[HSE06] ordered Hf2.5Zr0.5ZnO (space group Amm2), at 16 GPa: density of states within about 0.2 eV of the Fermi level = 0.387 states/eV per atom
[rSCAN] CrCo3S4 (space group P-43m), +2% biaxial strain in the (001) plane (remark: doubtful: the average over energy may be far from the value at the Fermi level itself, and can even change the other way): density of states within about 0.2 eV of the Fermi level = 0.834 states/eV per atom
[r²SCAN] Al4 Co1 Gd2 Si2 (space group I4/mmm): density of states within about 0.2 eV of the Fermi level = 0.305 states/eV per atom, spin polarisation near the Fermi level = -18.42 %, largest spin moment on one atom = 6.863 μB
[vdW-DF2] Ga1 P2 Zr6 (space group P-62m) (remark: doubtful: the average over energy may be far from the value at the Fermi level itself, and can even change the other way): density of states within about 0.2 eV of the Fermi level = 0.412 states/eV per atom
[r²SCAN] FeRhAl2 (space group P4/mmm): density of states within about 0.2 eV of the Fermi level = 0.598 states/eV per atom, mean Fermi velocity = 3.512 10⁵ m/s, spin polarisation near the Fermi level = -60.85 %, shear modulus (Hill average) = 105.9 GPa, Young's modulus (Hill average) = 270.0 GPa, elastic constant C11 = 284.3 GPa
[AM05] epsilon-Ag3Sn (space group Pmmn), +4.5% shear strain between [010] and [001]: density of states within about 0.2 eV of the Fermi level = 0.280 states/eV per atom
[TPSS] Co2 Ga2 Hf2 Ir1 Rh1 (space group P-4m2): density of states within about 0.2 eV of the Fermi level = 0.306 states/eV per atom, spin polarisation near the Fermi level = 90.44 %, largest spin moment on one atom = 1.005 μB
[HSE06] Ag1 Pt6 Sc1 (space group P4/mmm): density of states within about 0.2 eV of the Fermi level = 0.749 states/eV per atom, shear modulus (Hill average) = 72.19 GPa, Young's modulus (Hill average) = 194.9 GPa, elastic constant C11 = 284.4 GPa, elastic constant C12 = 187.7 GPa, elastic constant C13 = 178.2 GPa
[PBEsol] C2 Ge2 Pb1 Si3 (space group P-4m2), on the lattice of SnSi3C2Ge2: density of states within about 0.2 eV of the Fermi level = 0.180 states/eV per atom
[HISS] Ru2 W3 (space group R-3m): density of states within about 0.2 eV of the Fermi level = 0.490 states/eV per atom
[r2SCAN-L] V6O (space group P-31m), on the lattice of Ti6O: density of states within about 0.2 eV of the Fermi level = 2.007 states/eV per atom
[r2SCAN-L] Ge2 Ni1 (space group C2/m): density of states within about 0.2 eV of the Fermi level = 0.332 states/eV per atom
[PBEsol] C5 Mo1 Si3 V1 (space group P3m1): density of states within about 0.2 eV of the Fermi level = 0.284 states/eV per atom
[OFR2] Pt3Ge (space group I4/mcm), at 6 GPa (remark: doubtful: the average over energy may be far from the value at the Fermi level itself, and can even change the other way): density of states within about 0.2 eV of the Fermi level = 0.246 states/eV per atom
[AM05] Ag8 Ga1 (space group I4/mmm): density of states within about 0.2 eV of the Fermi level = 0.303 states/eV per atom
[HSEsol] Fe1 Mn1 Ni5 Pt1 (space group Amm2): density of states within about 0.2 eV of the Fermi level = 0.160 states/eV per atom, spin polarisation near the Fermi level = 26.38 %, largest spin moment on one atom = 3.950 μB
[PBEsol] Br5 Rb2 V1 (space group I4mm), -1.6% uniaxial strain along [001] (remark: doubtful: the average over energy may be far from the value at the Fermi level itself, and can even change the other way): density of states within about 0.2 eV of the Fermi level = 0.815 states/eV per atom
[r²SCAN] Ni1 Sb2 U1 (space group P4/nmm) (remark: not the ground state): density of states within about 0.2 eV of the Fermi level = 0.713 states/eV per atom, spin polarisation near the Fermi level = 35.46 %, largest spin moment on one atom = 2.336 μB
[rev-vdW-DF2] Hf2NbS5Te (space group Cm), -0.5% uniaxial strain along [100]: density of states within about 0.2 eV of the Fermi level = 0.400 states/eV per atom, energy relative to the unstrained cell = 0.233 meV/atom, uniaxial stress, positive in tension = -0.606 GPa
[LDA] Au1 Bi1 Ni2 (space group F-43m): density of states within about 0.2 eV of the Fermi level = 0.763 states/eV per atom, mean Fermi velocity = 3.941 10⁵ m/s
[PBEsol] ordered BaSi0.25Ge0.75 (space group Cm): density of states within about 0.2 eV of the Fermi level = 0.354 states/eV per atom
[MGGAC] MnFe4Pd2Ni (space group P4/mmm), -1.2% uniaxial strain along [100]: density of states within about 0.2 eV of the Fermi level = 0.633 states/eV per atom, spin polarisation near the Fermi level = -59.10 %, largest spin moment on one atom = 3.635 μB
[r²SCAN] In3 Ni5 (space group Cmmm), -0.8% biaxial strain in the (010) plane: density of states within about 0.2 eV of the Fermi level = 0.567 states/eV per atom, energy relative to the unstrained cell = 1.115 meV/atom, mean in-plane stress, positive in tension = -1.633 GPa
[r²SCAN] Cr3C2 (space group Cmcm), -1.2% uniaxial strain along [010]: density of states within about 0.2 eV of the Fermi level = 0.707 states/eV per atom, energy relative to the unstrained cell = 1.712 meV/atom, uniaxial stress, positive in tension = -4.957 GPa